DFT results

Crystal & Space group & System & Functional & Surface formation energy [J/m2] \\
\hline
ordered Sr0.5Ca0.5O2 & C2 & (10-1) facet & r²SCAN & 0.51 \\
Co2NaS4 & Pm & (101) facet, spin-unpolarized & r²SCAN & 0.47 \\
Mo3B2 & P4/mbm & (301) facet & r²SCAN & 3.11 \\
SnRh2Mg & Fm-3m & (331) facet & r²SCAN & 1.55 \\
AuRh3Mg4 & I4/mmm & (114) facet & r²SCAN & 1.56 \\
Bi2TlF7 & P21/c & (100) facet & r²SCAN+rVV10 & 0.39 \\
TiGeSi & C2/c & (010) surface & r²SCAN & 1.43 \\
SnF3 & Fm-3m & (100) surface & r²SCAN & 0.11 \\
Ga3Fe5Ge2 & Cmcm & (041) facet & r²SCAN & 1.50 \\
Fe2NiB & Pnma & (011) surface & r²SCAN & 2.43 \\
In4GeSb2Te & I-42m & (110) surface & PBEsol & 0.44 \\
chalcopyrite SnMgAs2 & I-42d & (102) facet & r²SCAN & 0.68 \\
CoRu3 & P-6m2 & (10-12) surface & r²SCAN & 2.85 \\
SnI2Cl2 & C2/c & (20-1) facet & r²SCAN+rVV10 & 0.11 \\
GeI3 & R-3 & (0001) facet & r²SCAN+rVV10 & 0.10 \\
PdSe2I6 & P-1 & (1-10) facet & r²SCAN+rVV10 & 0.17 \\